Q: What does r²SCAN+rVV10 with HSE06 band edges give for the P-3m1 La2O2S (01-11)/Pna2_1 MgSiN2 (100) interface?
A: The valence offset (film less substrate) is -0.26 eV and the conduction offset (film less substrate) is -1.77 eV.

Q: What does r²SCAN+rVV10 with HSE06 band edges give for the I4/mmm Ba4Sb2O (001)/R-3m Cs2O (0001) interface?
A: The valence offset (film less substrate) is -0.49 eV and the conduction offset (film less substrate) is -1.80 eV.